DFT results

WIr (Cmmm, orthorhombic) by DFT (PBEsol) → density of states within about 0.2 eV of the Fermi energy 0.716 states/eV per atom, average Fermi velocity 4.405 10⁵ m/s
V2Ru3Ir3 (R-3m, rhombohedral), sheared by +1.8% between the [0001] and [11-20] axes by r2SCAN meta-GGA → density of states within about 0.2 eV of the Fermi energy 0.760 states/eV per atom, E(ε) − E(0) 2.188 meV per atom, shear stress component 2.853 GPa
BaAg2MnTe4 (I222, orthorhombic) by MS1 → density of states within about 0.2 eV of the Fermi energy 0.343 states/eV per atom, spin polarization near EF 51.88 %, largest atomic spin magnetic moment 3.823 Bohr magnetons
Y3PdLi2 (P4/mmm, tetragonal) by WC → density of states within about 0.2 eV of the Fermi energy 1.048 states/eV per atom
Mo2AlC MAX phase (P63/mmc) by r²SCAN+rVV10 → density of states within about 0.2 eV of the Fermi energy 0.443 states/eV per atom
Nb4W2Mo3 (P-3m1, trigonal) by vdW-DF-C09 (remark: doubtful) → density of states within about 0.2 eV of the Fermi energy 0.567 states/eV per atom
TiCo7 (Fm-3m, cubic) by WC → density of states within about 0.2 eV of the Fermi energy 1.253 states/eV per atom, spin polarization near EF -52.51 %, largest atomic spin magnetic moment 1.667 Bohr magnetons
TiCo2Si6 (P-3m1) by vdW-DF-C09 → density of states within about 0.2 eV of the Fermi energy 0.357 states/eV per atom
Pd5PbP (P4/mmm, tetragonal) by DFT-LDA → density of states within about 0.2 eV of the Fermi energy 0.396 states/eV per atom
Cu2HgPbS4 (I-42m, tetragonal) by r2SCAN meta-GGA → density of states within about 0.2 eV of the Fermi energy 0.234 states/eV per atom
Hf2MoIn (P4/mmm, tetragonal) by OFR2 → density of states within about 0.2 eV of the Fermi energy 0.535 states/eV per atom, average Fermi velocity 4.309 10⁵ m/s
SmFe2C2 (I4/mmm, tetragonal) by optB86b-vdW+U+SOC → density of states within about 0.2 eV of the Fermi energy 0.911 states/eV per atom, largest atomic spin magnetic moment 5.219 Bohr magnetons, magnitude of the largest atomic orbital magnetic moment 1.559 Bohr magnetons
Hf2TaWC4 (C2/m, monoclinic) by LAK → density of states within about 0.2 eV of the Fermi energy 0.299 states/eV per atom
Ga2B2As3Sb (P3m1, trigonal), -1% (10-10) biaxial strain by TM → density of states within about 0.2 eV of the Fermi energy 0.158 states/eV per atom
Sb2Ga2NAs3 (P3m1) by DFT-LDA → density of states within about 0.2 eV of the Fermi energy 0.208 states/eV per atom
MnPt2Al (Cmmm, orthorhombic), +3% biaxial (010) strain at constant perpendicular cell length by DFT (PBEsol) (remark: not the ground state) → density of states within about 0.2 eV of the Fermi energy 0.428 states/eV per atom, average Fermi velocity 4.881 10⁵ m/s, spin polarization near EF -3.84 %, largest atomic spin magnetic moment 3.779 Bohr magnetons, μ_orb of the most magnetic element 0.039 Bohr magnetons, E(ε) − E(0) 29.97 meV per atom